First-principles data

| crystal | symmetry | case | method | result | observed |
|---|---|---|---|---|---|
| tetragonal TiW2 | I4/mmm | - | DFT (r2SCAN) | length of lattice vector a 3.164 Å; c lattice constant 9.549 Å | - |
| monoclinic ThTl2Au2Te4 | C2/m | - | DFT (PBEsol) | length of lattice vector a 16.74 Å; cell parameter along the b axis 4.540 Å; c lattice constant 8.261 Å | - |
| rhombohedral Al4NP3 | R3m | substitutional silicon impurity at the phosphorus site (Si(P)) (site 3 of 3), 1 in 12 | DFT (r2SCAN) | length of lattice vector a 3.679 Å; c lattice constant 36.75 Å; mean distance between the dopant and its 4 nearest neighbours 2.396 Å; atomic volume change ΔΩ/Ω0 0.526 % | - |
| rhombohedral Cd2In3AlO8 | R-3m | substitutional tin impurity at the indium site (Sn(In)), 1 in 6 | DFT (r2SCAN) | length of lattice vector a 6.453 Å; c lattice constant 15.20 Å; mean distance between the dopant and its 6 nearest neighbours 2.094 Å; atomic volume change ΔΩ/Ω0 0.651 % | - |
| TiNb2Mo4Al | R-3m | Cr substituting for Mo (14-fold site), 1 in 16 | DFT (PBEsol) | length of lattice vector a 4.467 Å; c lattice constant 21.71 Å; mean distance between the dopant and its 14 nearest neighbours 2.891 Å; atomic volume change ΔΩ/Ω0 -0.616 % | - |
| Ta2C | P-31m | - | DFT (r2SCAN) | length of lattice vector a 5.405 Å; c lattice constant 4.906 Å; crystal density 15.01 g cm⁻³; average nearest-neighbor distance ⟨dNN⟩ 2.179 Å; shortest interatomic contact 2.177 Å | Ta2C (hexagonal): density = 14.9 g/cm³ (theoretical density) |
| monoclinic Hf3Ta4NbC8 | P2/m | substitutional phosphorus impurity at the carbon site (P(C)) (next to 3 Hf, 1 Nb and 2 Ta), 1 in 16 | DFT (r2SCAN) | length of lattice vector a 6.476 Å; cell parameter along the b axis 3.231 Å; c lattice constant 9.114 Å; mean distance between the dopant and its 6 nearest neighbours 2.422 Å; atomic volume change ΔΩ/Ω0 2.903 % | - |
| tetragonal Cu2CdSiSe4 | I-42m | - | DFT (r2SCAN) | length of lattice vector a 5.739 Å; c lattice constant 10.89 Å | - |